Calculated properties

r2SCAN+rVV10 run on Cmcm YSi(010) on P42/mnm ZnF2(110), fit 3 finished: shortest interatomic distance across the interface = 2.23 Å, interface dipole potential = -2.14 eV